crystal  symmetry  system  functional  remark  result
CaZn2P2  P-3m1  [0001] axis strained uniaxially by -1%  PET-OMat-S (machine-learned potential)  -  energy difference ΔE with respect to the unstrained lattice 0.713 meV atom⁻¹; uniaxial stress (+ tensile, − compressive) -1.126 GPa
BaCaS2  P4/mmm  -  PBEsol  -  incompressibility 52 GPa
beta-brass (CuZn)  Pm-3m  -1% isotropic strain within the (111) plane  SevenNet-0 (machine-learned potential)  without LO-TO splitting  maximum zone-center phonon frequency (no LO-TO splitting) 189 cm⁻¹
CuNi2Si  Fm-3m  in the LiNi2Si lattice  r²SCAN+rVV10  -  magnetization M 0.00 μB per atom